Simulation summary

Crystal & Space group & Case & Method & Remark & Result \\
\hline
Cd₃ZnS₂Te₂ & R3m & - & MS0 & - & harmonic average of the effective mass of holes over crystal directions 0.262 m_0 \\
Mo2Fe3Al & P4/mmm & - & GGA-PBEsol & - & density of states within about 0.2 eV of the Fermi energy 0.747 states/eV per atom; spin polarisation near the Fermi level 27.92 %; highest spin moment of any atom 1.863 Bohr magnetons \\
NaLiZnTe2 & P3m1 & +3% biaxial strain in the (0001) plane & mTASK & - & harmonic average of the effective mass of holes over crystal directions 0.584 m_0 \\
Sc₃HfN₄ & Cmmm & -3% uniaxial strain parallel to [001] & LDA & - & density of states within about 0.2 eV of the Fermi energy 0.142 states/eV per atom \\
Ga & R3̄m & -0.75% biaxial strain parallel to (0001) & GGA-PBEsol & doubtful & strain-induced change in total energy 0.852 meV per atom \\
TaNb₇ & Immm & lattice fixed to that of TaMo₇ & r²SCAN & - & calculated bandgap energy 0.0 eV \\
Mg₃Y₂Lu₂Co₂ & Pm & - & r²SCAN+rVV10 & - & density of states within about 0.4 eV of the Fermi energy 0.819 states/eV per atom \\
LuPd5Al2 & I4/mmm & - & HSE & - & density of states within about 0.2 eV of the Fermi energy 0.202 states/eV per atom \\
C₁₂H₁₀Br₂ZnN₂O₄ & P1̄ & lattice fixed to that of C₁₂H₁₀Cl₂ZnN₂O₄ & HSE06+D3 & - & calculated bandgap energy 2.9 eV \\
PdFe₄ & C2/m & - & EAM (force field) & without LO-TO splitting & highest phonon wavenumber at q = 0 (without LO–TO splitting) 298 cm-1 \\
Ga₄AlInN₆ & R3 & +2% biaxial strain parallel to (112̄0) & HSE & - & perpendicular strain ε⊥ along the (112̄0) normal -1.256 % \\
Sc5Ag4Li & P4/mmm & - & MACE-MPA-0 (machine-learned potential) & - & bulk elastic modulus 58 GPa \\
BeHg₂ZnTe₄ & P4̄m2 & - & MGGAC & - & harmonic average of the effective mass of holes over crystal directions 0.254 m_0 \\
Sr₂Ag₂PSb & P6̄m2 & at 2 gigapascals & N12 & - & density of states within about 0.2 eV of the Fermi energy 0.051 states/eV per atom \\
Pd₃NiCu₂ & P4/mmm & - & LDA (VWN) & - & density of states within about 0.2 eV of the Fermi energy 0.955 states/eV per atom; spin polarisation near the Fermi level -51.76 %; highest spin moment of any atom 0.810 Bohr magnetons \\
LaCuGe & P6₃/mmc & - & MACE-MPA-0 (machine-learned potential) & - & heat of formation -0.7 eV atom⁻¹ \\